Simulation summary

trigonal Br6CdRbY (space group No. 149); DFT (r2SCAN); crystallographic density Dx 3.709 g cm⁻³; nearest-neighbor distance averaged over all atoms 2.867 Å; lattice constant a 7.228 Å; unit-cell parameter c 7.580 Å; mean Y-site bond distance (CN = 6) 2.806 Å
trigonal N4RuTiW2 (space group No. 164); DFT (r2SCAN); crystallographic density Dx 11.94 g cm⁻³; nearest-neighbor distance averaged over all atoms 2.142 Å; lattice constant a 2.864 Å; unit-cell parameter c 11.22 Å; mean W-site bond distance (CN = 6) 2.122 Å
monoclinic Ca6S3SeTe2 (space group No. 5); hybrid DFT (HSE06); crystallographic density Dx 3.472 g cm⁻³; nearest-neighbor distance averaged over all atoms 2.884 Å; lattice constant a 7.346 Å; unit-cell parameter b 12.68 Å; unit-cell parameter c 7.343 Å; cell angle beta (conventional cell) 110.3 deg
monoclinic AsB4P3 (space group No. 8); DFT (r2SCAN); crystallographic density Dx 3.605 g cm⁻³; nearest-neighbor distance averaged over all atoms 1.971 Å; lattice constant a 12.10 Å; unit-cell parameter b 3.234 Å; unit-cell parameter c 5.602 Å; cell angle beta (conventional cell) 117.5 deg
KAlO2 (space group P-3m1); DFT (r2SCAN); crystallographic density Dx 3.626 g cm⁻³; nearest-neighbor distance averaged over all atoms 2.131 Å; lattice constant a 2.918 Å; unit-cell parameter c 6.091 Å; mean Al-site bond distance (CN = 6) 1.956 Å
triclinic Ba4Ca4Ga3Sn (space group No. 1); DFT (r2SCAN); crystallographic density Dx 3.881 g cm⁻³; nearest-neighbor distance averaged over all atoms 3.253 Å; lattice constant a 7.676 Å; unit-cell parameter b 7.942 Å; unit-cell parameter c 8.799 Å; average distance between Ga and its 11 nearest neighbours 3.444 Å
Zr2Co2Au (space group Immm); DFT (r2SCAN); crystallographic density Dx 10.02 g cm⁻³; nearest-neighbor distance averaged over all atoms 2.446 Å; lattice constant a 4.242 Å; unit-cell parameter b 5.268 Å; unit-cell parameter c 7.377 Å; mean Au-site bond distance (CN = 4) 2.625 Å
monoclinic Al3NO6PSc3 (space group No. 8); DFT (r2SCAN); crystallographic density Dx 3.551 g cm⁻³; nearest-neighbor distance averaged over all atoms 1.974 Å; lattice constant a 10.27 Å; unit-cell parameter b 6.470 Å; unit-cell parameter c 6.193 Å; cell angle beta (conventional cell) 125.8 deg
trigonal C2NTi3 (space group No. 164); DFT (r2SCAN); crystallographic density Dx 5.072 g cm⁻³; nearest-neighbor distance averaged over all atoms 2.133 Å; lattice constant a 3.036 Å; unit-cell parameter c 7.450 Å; mean Ti-site bond distance (CN = 6) 2.148 Å
L12 GaPt3 (space group No. 221); DFT (r2SCAN); crystallographic density Dx 18.22 g cm⁻³; nearest-neighbor distance averaged over all atoms 2.763 Å; lattice constant a 3.908 Å; mean Ga-site bond distance (CN = 12) 2.763 Å [observed: a = 3.892 Å (γ', AuCu3 type)]
monoclinic AgGaHg2S3Se (space group No. 8); DFT (r2SCAN); crystallographic density Dx 6.381 g cm⁻³; nearest-neighbor distance averaged over all atoms 2.403 Å; lattice constant a 8.367 Å; unit-cell parameter b 8.326 Å; unit-cell parameter c 6.982 Å; cell angle beta (conventional cell) 126.2 deg
CaRu2Sb2 (space group I4/mmm); DFT (r2SCAN); crystallographic density Dx 7.430 g cm⁻³; nearest-neighbor distance averaged over all atoms 2.742 Å; lattice constant a 4.423 Å; unit-cell parameter c 11.10 Å; mean Ca-site bond distance (CN = 16) 3.504 Å